Compound	Symmetry	Method	Result
InGaPAs	P3m1, trigonal	GGA-PBEsol	volume 24.0 Å³ per atom
PbGe7	P3m1	DFT-LDA	formation energy 0.13 eV per atom